DFT results

a (01-12)-oriented Fe12As5 surface in R32 was studied in r²SCAN+rVV10, where its γ_surf equals 1.36 J/m2.

a (01-11)-oriented Hg4SeS3 surface in P3221 was studied in r²SCAN+rVV10, where its γ_surf equals 0.40 J/m2.

The (101) surface of SrCdBi2 in I4/mmm was studied in r²SCAN, where its γ_surf equals 0.50 J/m2.

Within r²SCAN, the (120) surface of NbOsB in Pbam is found to have a γ_surf of 3.33 J/m2.